| Compound | Case | Functional | Remark | Base-10 logarithm of the limiting high-pressure rate constant k∞ in cm³ molecule⁻¹ s⁻¹ at 100 °C | Base-10 logarithm of the limiting high-pressure rate constant k∞ in cm³ molecule⁻¹ s⁻¹ at 200 °C | Base-10 logarithm of the limiting high-pressure rate constant k∞ in cm³ molecule⁻¹ s⁻¹ at 300 °C | Base-10 logarithm of the limiting high-pressure rate constant k∞ in cm³ molecule⁻¹ s⁻¹ at 400 °C |
|---|---|---|---|---|---|---|---|
| oxidative addition of Cl2 at the Rh centre of Rh(Me-amd)(CO)2 in the gas phase to yield Rh(Me-amd)Cl2(CO)2 | Me-amd: N,N'-dimethylacetamidinate | transition-state theory with Eckart tunneling on PBE0-D3(BJ)//ωB97X-D3(BJ) | the same calculation in ωB97M-V missed its lab check on rates; spin-contaminated; may be far slower at low pressure | -17.7 | -16.8 | -16.2 | -15.8 |
| gas-phase protolysis MnCp2 + HCl → MnCpCl + CpH | - | transition-state theory with Eckart tunneling on PBE0-D3(BJ)//ωB97X-D3(BJ) | the same calculation in ωB97M-V missed its lab check on rates; a ground state's spin is unsure; a lower saddle may exist | -13.0 | -13.0 | -12.9 | -12.9 |
| the gas-phase abstraction ReCl5 + CH3 → ReCl4 + CH3Cl | - | transition-state theory with Eckart tunneling on PBE0-D3(BJ)//ωB97X-D3(BJ) | not checked against measurements; strong spin-orbit coupling is left out | -11.5 | -11.5 | -11.6 | -11.6 |
| gas-phase abstraction from Si(CH3)4 by atomic oxygen to form Si(CH2)(CH3)3 and OH | - | transition-state theory with Eckart tunneling on CCSD(T)//ωB97X-D3(BJ) | this method's rates of abstraction were about tenfold off measurements | -14.9 | -14.2 | -13.6 | -13.2 |